Computed values

* single Cr atom adsorbed on Pd(111): PBEsol d(ad–Pd), shortest, most stable site 2.43 Å, adatom height at the lowest-energy site, relative to the outermost atom of the clean surface 1.80 Å, Bader charge at the preferred adsorption site 0.77 e, abs(μ_spin) on the adatom (Hirshfeld, lowest site) 3.78 Bohr magnetons, hcp versus fcc hollow energy difference, hcp minus fcc 0.007 eV